neutral P atom interacting with a neutral Mo atom in vacuum, lowest state found, φ defined by V(r) = (Z_1Z_2e²/4πε_0r)φ(r) / scalar-relativistic r²SCAN (remark: not checked against measurements) / screening function (0.2 Å apart) 0.251 / screening function (0.25 Å apart) 0.192 / screening function (0.3 Å apart) 0.151 / screening function (0.35 Å apart) 0.122 / screening function (0.4 Å apart) 0.100 / screening function (0.45 Å apart) 0.0810
wet-etch step in which aqueous OH⁻ breaks the Ge-H bond of SiGe (modeled as the cluster Ge(SiH3)2(OH)-H), 3 additional explicit water molecules, 1 M etchant, associative mechanism / ωB97M-V/SMD//B3LYP-D4 (remark: this method missed its lab check) / Gibbs energy of the reactant complex relative to the separated reactants (25 °C) 11.9 kJ/mol / Gibbs energy of the first transition state relative to the separated reactants (Ge-O forms and H transfer, 25 °C) 33.2 kJ/mol / Gibbs energy of the first intermediate relative to the separated reactants (adduct, 25 °C) 30.1 kJ/mol / Gibbs energy of the second intermediate relative to the separated reactants (with the bond broken and a new group on the center, 25 °C) 89.9 kJ/mol / Gibbs energy of the third transition state relative to the separated reactants (H transfer, 25 °C) 91.9 kJ/mol / Gibbs energy of the product complex relative to the separated reactants (25 °C) 4.7 kJ/mol
methylated a-SiO2 (SiOCH model) with 2.8 Si-CH3 and 1.4 OH per nm², reaction [C8H18O3P]* + Ru(tmm)(CO)3 → [C8H18O3P]Ru(tmm)(CO)2* + CO (Ru(tmm)(CO)3 = tricarbonyl(trimethylenemethane)ruthenium) at a full inhibitor layer of octylphosphonic acid (bound by OctPO3H2 + OH* → PC8H18O3* + H2O; 0.7 per nm²), 1.45 nm² slab cell, gas phase at 10 Pa / transition-state theory on r²SCAN+rVV10 (remark: not checked against measurements; an unconfirmed saddle; one patch of a glass that a learned potential made; the slab may have a lower form; with estimated vibrations) / Arrhenius activation energy of the reaction from the adsorbed state (250 °C) 1.96 eV / log10 of the prefactor of the reaction from the adsorbed state in s⁻¹ (250 °C) 13.1 / log10 of the rate constant of the reaction from the adsorbed state in s⁻¹ (250 °C) -5.8 / log10 of the reverse rate constant in s⁻¹ (250 °C) 9.0 / log10 of the reaction probability per collision (250 °C) -18.3
reaction OsOF4(g) + e⁻ → OsOF3(g) + F⁻(g) / r²SCAN-D4//ωB97X-D3(BJ) (remark: not checked against measurements) / thermochemical threshold energy at 0 K 0.54 eV
hexagonal BaZnSn (P63/mmc), geometry optimized at the r²SCAN level / r²SCAN with spin–orbit coupling + Boltzmann transport with a constant mean free path (remark: not checked against measurements) / transverse orbital magnetoresistance Δρ/ρ (averaged over three axes, with field times mean free path at 100 T nm) 1.9 % / transverse orbital magnetoresistance Δρ/ρ (averaged over three axes, with field times mean free path at 1000 T nm) 87 % / longitudinal orbital magnetoresistance Δρ/ρ (averaged over three axes, with field times mean free path at 100 T nm) 0.11 % / longitudinal orbital magnetoresistance Δρ/ρ (averaged over three axes, with field times mean free path at 1000 T nm) 2.7 %
isolated neutral Si–Si atom pair, lowest electronic state found, relative to the separated-atom limit / scalar-relativistic MP2 (remark: not checked against measurements) / interaction energy (0.9 Å apart) 75.52 eV / interaction energy (1 Å apart) 50.87 eV / interaction energy (1.1 Å apart) 34.51 eV / interaction energy (1.2 Å apart) 23.00 eV / interaction energy (1.3 Å apart) 14.65 eV / interaction energy (1.4 Å apart) 8.585 eV
OH-terminated amorphous Al2O3 (7.2 OH nm⁻²), reaction O-H* + SiMe2(nOct)(NMe2) → O-SiMe2(nOct)* + HNMe2 (SiMe2(nOct)(NMe2) = (dimethylamino)dimethyl(octyl)silane), 2.22 nm² slab cell, gas phase at 10 Pa / transition-state theory on rev-vdW-DF2//r²SCAN+rVV10 (remark: not checked against measurements; one patch of a glass that a learned potential made; the slab has a lower form) / Arrhenius activation energy of desorption of the gaseous product (250 °C) 0.36 eV / log10 of the rate constant of desorption of the gaseous product in s⁻¹ (250 °C) 12.7
gaseous HfOBr2, name: dibromooxohafnium / binary-encounter-Bethe (BEB) theory on Hartree-Fock orbitals with an ωB97M-V threshold (remark: not checked against measurements; Hartree-Fock's electronic state may differ from DFT's) / total electron-impact ionization cross section at 100 eV 12.1 Å² / total electron-impact ionization cross section at 200 eV 9.48 Å² / total electron-impact ionization cross section at 500 eV 5.52 Å² / total electron-impact ionization cross section at 1000 eV 3.33 Å²
reduced-density amorphous InGaZnO4 (ρ = 5.53 g cm⁻³), O atom (bonded to 1 In, 1 Ga and 1 Zn; 3.37 Å from the defect) at interstitial H (charge +1; as a hydroxyl; nearest metals Ga at 2.3 Å, In at 2.8 Å, In at 2.9 Å, In at 3.2 Å and In at 3.3 Å) / DFT (r2SCAN) (remark: such values missed their lab check; a learned potential made the glass) / quadrupole coupling C_Q of ¹⁷O 4.22 MHz / field-gradient asymmetry η 0.56
the reaction CH3CHO* → CH3CO* + H* on Al/Co-terminated CoAl(110) / harmonic transition-state theory on optB88-vdW//rev-vdW-DF2 (remark: the same calculation in rev-vdW-DF2 missed its lab check on barriers) / log10 of the backward rate constant in s⁻¹ (300 °C, per site at unit coverages) 6.7 / log10 of the reaction probability per collision from the gas (300 °C) 0.0
tetragonal PbTiO3, Cu at the Ti position (Cu(Ti)) / DD-RSH-CAM (remark: this method missed its lab check on levels) / emission width at 300 K (electron capture at charge -1) 0.59 eV
adsorbed SiHCl3 on the O-terminated TiN(111) surface, where O fully occupies the next N layer and every third O carries one H, molecular adsorbate, areal density 1.08 nm⁻² / vdW-DF2 (remark: not checked against measurements; an idealized termination) / adsorption energy (negative if bound) -0.48 eV
clean Pt(111) surface, tetrakis(dimethylamido)hafnium adsorbed on a full inhibitor layer of trimethoxy(propyl)silane (bound by Si(nPr)(OMe)3 → SiC6H15O3* + ½ H2; 1.8 per nm²), 1.67 nm² supercell / r²SCAN+rVV10 (remark: not checked against measurements) / molecular adsorption energy (negative if bound) -0.96 eV
aqueous oxidation of the Si-Si bond of Si(SiH3)(CH3)(OH)-SiH3 (a cluster model of silicon with carbon) by peracetic acid, alternative path (not the lowest found) via multi-step oxidation, 3 extra explicit waters, 1 M etchant / ωB97M-V/SMD//B3LYP-D4 (remark: this method missed its lab check) / Gibbs energy barrier at 25 °C (largest rise from the reactants or any minimum reached first) 101.4 kJ/mol
wurtzite AlN (P63mc), interstitial O (O(i)), minimum-energy geometry along the jump path / DFT (PBEsol) (remark: not checked against measurements) / relaxation volume (charge -2, Fermi level at the valence band top) 10.2 Å³ / relaxation volume (charge -2, Fermi level at the conduction band bottom) -3.0 Å³
combined attack of HF and H3O⁺ on an Y(OH)F(H2O)-OY(OH)2(H2O) cluster representing Y2O3 with Y–O bond rupture in aqueous medium, route starting with metal binding of the new group, in 1 M pre-associated etchant with 3 extra explicit solvent waters / ωB97M-V/SMD//B3LYP-D4 (remark: this method missed its lab check; in ωB97M-V/SMD it lies below a neighboring minimum, so is no barrier from that side; includes the metal's uptake of water; the metal may hold too few waters; forms with a further bridge, which can be much lower, were left out) / Gibbs energy of the second transition state relative to the separated reactants (Y-O breaks, 25 °C) -187.9 kJ/mol
cubic C (Fd-3m), complex of substitutional N and interstitial H (N(C)–H(i)), charge +1, spin 1/2, about C3v symmetry, nucleus: C with 4 C at 1.52 to 1.55 Å, 2.27 Å from the atom with the most spin, mean of 3 alike / PBEsol on HSE06 geometries / isotropic ¹³C hyperfine coupling a 22.2 MHz / axial ¹³C hyperfine coupling b (A∥ = a + 2b) 4.65 MHz / net spin on the atom (in its Voronoi cell) 0.036 electrons
ZrO2:Ba (Pca2₁, 6.25% cation-site substitution, 3.12% of O sites vacant for charge balance), zero stress, single Zr30Ba2O62 SQS, homogeneous polarization switching via Pbcm, O ions crossing the cation planes / DFT (LDA) (remark: the same calculation in r2SCAN+rVV10 missed its lab check; real films switch at far lower fields) / intrinsic coercive field from the path's steepest slope (forward) 15.4 MV/cm / intrinsic coercive field from the path's steepest slope (backward) 15.4 MV/cm
trigonal IrGe4 (P3121), geometry optimized at the r²SCAN level / r²SCAN with spin–orbit coupling + Boltzmann transport with a constant mean free path (remark: the same calculation in r2SCAN missed its lab check; so anisotropic that a polycrystal's value can lie far from the mean) / apparent carrier density from the size of the mean Hall coefficient at 295 K 0.322 ×10²² cm⁻³ / Hall mobility at 295 K per nm of mean free path 4.37 cm²/(V s)
gaseous IrClBr⁺, quintet, cation of: bromochloroiridium / B2GP-PLYP-D3(BJ)//ωB97X-D3(BJ) (remark: the singlet is spin-contaminated, so the true gap may differ much; a ground state's spin is unsure) / electronic energy of the singlet relative to the quintet 0.31 eV
non-crystalline In–Ga–Zn oxide with [In]:[Ga]:[Zn] = 2:2:1, In atom (neighbours O at 2.10, 2.14, 2.15 and 2.18 Å; H at 1.98 Å; nearest metal Ga at 3.21 Å; 1.98 Å from the defect) at interstitial H (charge -1; as H on metal; nearest metals In at 2.0 Å, Ga at 2.1 Å, In at 2.2 Å, Ga at 2.6 Å and Ga at 3.0 Å) / r²SCAN ΔSCF (remark: not checked against measurements; a learned potential made the glass; usually not the lowest form at this charge; without the cell's charged background, about 0.2 eV higher per unit of positive charge) / core-level In 3d binding-energy shift (relative to its element's mean in the defect-free film) -0.17 eV
hexagonal WC (P-6m2), glide on (01-10) with slip vector 1/3[2-1-10] / RPBE on r²SCAN geometries (remark: not checked against measurements) / unstable stacking fault energy (relaxed only along the normal) 4672 mJ/m²
monoclinic (P21/c) HfO2 with Gd on 6.25% of the cation sites and F on 3.12% of the anion sites, stress-free, one quasi-random Hf30Gd2O62F2 cell / DFT (LDA) (remark: not checked against measurements) / shortest edge of the pseudocubic cell 5.085 Å / middle edge of the pseudocubic cell 5.159 Å / longest edge of the pseudocubic cell 5.239 Å
gas-phase electron-impact dissociative ionization ScOBr + e⁻ → Br⁺ + ScO + 2e⁻ / r²SCAN-D4//ωB97X-D3(BJ) (remark: not checked against measurements) / thermochemical threshold energy at 0 K 16.07 eV